First-principles data

Formula, System, Method, Remark, Shortest bond length Cu-Cu [Å], Longest bond length Cu-Cu [Å], Bond length Cu-Cl (to the adsorbate) [Å]
adsorbate-free Cu(111), "surface Cu atom (bonded to 9 Cu, and to Cl of the adsorbate; level with the adsorbate-free surface's top heavy atom; one of 9 alike) beside reacted BiCl3 (split into Bi (on Cu) and 3 × Cl (on Cu)), surface coverage 1.14 nm⁻²", r2SCAN+rVV10, other products may be lower, 2.47, 2.58, 2.37